{"formula": "reaction Co(tmeda)Cl2* → Co(tmeda)Cl* + Cl* on Co/Si-terminated CoSi2(110)", "case": "tmeda: tetramethylethylenediamine", "xc": "RPBE//rev-vdW-DF2", "remark": "this method puts whole depositions too far uphill", "reaction energy with each species adsorbed separately [eV]": -0.85}
{"formula": "the reaction PCH3* → CH3* + P* on Al/Cu-terminated η2-CuAl(001) (axes b < c < a)", "xc": "r2SCAN+rVV10//rev-vdW-DF2", "remark": "not checked against measurements", "reaction energy with each species adsorbed separately [eV]": -0.67}